Compound, Space group, System, Method, Remark, Principal ²⁹Si hyperfine value (smallest in size) [MHz], Principal ²⁹Si hyperfine value (middle in size) [MHz], Principal ²⁹Si hyperfine value (largest in size) [MHz]
ZrSiO4, I41/amd, "vacancy of O next to a vacancy of O, charge -3, spin 1/2, about C1 symmetry, nucleus: Si with 3 O at 1.70 to 1.73 Å, 2.75 Å from the atom with the most spin", HSE, the isotropic part lacks core polarization, 48.0, 64.5, 70.5